transition-state theory on ωB97M-V//r2SCAN+rVV10 run on a-HfO2 (6.7 OH/nm²), reaction [C6H6N]* + HfCpCl3 → Cl* + [C6H6N]Hf(C5H5)Cl2 (HfCpCl3 = trichloro(cyclopentadienyl)hafnium) at a full inhibitor layer of aniline (bound by aniline + OH* → C6H6N* + H2O; 4.2 per nm²), surface cell area 1.19 nm², p = 10 Pa (remark: not checked against measurements; one patch of a glass that a learned potential made; with estimated vibrations) finished: E_a(from adsorbed state, 250 °C) in the Arrhenius rate law = 1.12 eV, log10 of the rate constant from the adsorbed state in s⁻¹ at 250 °C = 0.3, log10(k_rev/s⁻¹) at 250 °C = 0.1, −k_B d ln k_des/d(1/T) of the gaseous product at 250 °C = 0.92 eV, log10 k in s⁻¹ for the product desorption step at 250 °C = 11.2, log10 of the probability of reaction per gas-surface collision at 250 °C = -11.9